DFT results

| Compound | Symmetry | Case | Functional | Result |
|---|---|---|---|---|
| cubic La12Ni6Ge | Im-3 | - | r²SCAN | mean Bader charge on lanthanum atoms 0.88 e; mean Bader charge on nickel atoms -1.37 e; mean Bader charge on germanium atoms -1.93 e |
| monoclinic Tl3Ca2PaSe6 | C2/m | - | r²SCAN+rVV10 | electron density-of-states effective mass 18 m0; effective DOS Nc (T = 300 K) 2e+21 cm^-3; gap to the next-higher conduction band 0.05 eV; effective mass (holes) 0.61 m0; density of states effective mass of holes 0.68 m0; effective density of states in the valence band at 300 K 1.4e+19 cm^-3 |
| C13H14BrNO | P21 | - | HSE | computed direct gap Eg^dir 4.33 eV; computed band gap including spin-orbit coupling 4.33 eV |
| tetragonal CrCo5P | P4/mmm | - | r²SCAN | magnetic moment 0.27 μ_B/atom |
| orthorhombic CsYMgS3 | Cmcm | - | r²SCAN+rVV10 | hole mass along the a-axis 2.0 m0; effective mass of holes in the b direction 2.7 m0; hole effective mass along the c axis 12 m0 |
| Sc2Ru5GeSi2 | P4/mbm | 99Ru Mössbauer spectrum | r²SCAN | site-averaged isomer shift δIS (rel. to Ru metal) -0.41 mm/s |
| Sr2Au4InGa3 | P-4m2 | - | r²SCAN | EFG Vzz (Sr) 1.69 ×10²¹ V/m²; (Vxx − Vyy)/Vzz at the Sr site 0.13; abs(CQ) for Sr 12.5 MHz; highest nuclear quadrupole resonance frequency of strontium 2.08 MHz; EFG Vzz (In) -6.80 ×10²¹ V/m²; (Vxx − Vyy)/Vzz at the In site 0.00 |
| monoclinic Ni2B | C2/m | - | r²SCAN | stiffness matrix element C44 155 GPa; stiffness matrix element C55 132 GPa; stiffness matrix element C66 127 GPa; stiffness matrix element C15 -0.2 GPa; stiffness matrix element C25 -9.6 GPa; stiffness matrix element C35 32.1 GPa |
| Hf3WAl8 | R3m | - | r²SCAN | DOS at EF with SOC 0.40 per eV per atom; cohesive energy with SOC 4.87 eV per atom |
| monoclinic NaTi2Cl6 | C2/m | - | r²SCAN+U | bulk modulus K 26 GPa |
| monoclinic Na3Cd2RuO6 | C2/m | - | r²SCAN | energy separation to the next valence band of the same spin 0.04 eV |
| Sr2CaPt4Sb3 | P-4m2 | - | r²SCAN | 5d orbital population per Pt atom (occupied states) 9.3; EF-referenced center of mass of the occupied Pt 5d partial DOS -3.37 eV; 5s orbital population per Sb atom (occupied states) 1.7; EF-referenced center of mass of the occupied Sb 5s partial DOS -10.15 eV; 5p orbital population per Sb atom (occupied states) 3.8; EF-referenced center of mass of the occupied Sb 5p partial DOS -3.77 eV |